KO3Cl (Pnma) by MACE-MPA-0 (machine-learned potential) → energy of formation -0.94 eV per atom [lab value: KO3Cl (monoclinic, P21/m): formation enthalpy = -93.5 kcal/mol (298 K)]
H4ScTi (R-3m) by r²SCAN → density of states within about 0.2 eV of the Fermi level 0.296 states/eV per atom
Cd2MgO6Zn3 (Cm), uniaxial [001] strain of -3% by PBEsol → energy relative to the unstrained cell 2.965 meV/atom, uniaxial stress, positive in tension -2.229 GPa
Nb3S7TaTe (Cm) by PBE+D3(BJ) → energy of formation -1.07 eV per atom
AsNb3P3Ta (Pmm2), uniaxial [100] strain of +0.75% by MACE-MPA-0 (machine-learned potential) → volume 16.0 Å³ per atom
Ca2F6Sr (I4/mmm) by r2SCAN+D3(BJ) (remark: without LO-TO splitting) → top optical phonon 417 cm⁻¹
Al3Au (I4/mmm) by PBEsol → density of states within about 0.2 eV of the Fermi level 0.348 states/eV per atom, mean Fermi velocity 12.24 10⁵ m/s
Co5Mg3O8 (Pm) by SevenNet-0 (machine-learned potential) (remark: not the ground state) → lowest optical phonon at the zone centre (negative if imaginary) 80.83 cm⁻¹